First-principles data

HfO₃Zr₂ (P6̄2c) by hybrid DFT (HSE06) → mixing energy relative to ZrO and HfO in the P6̄2m structure 7.078 meV per atom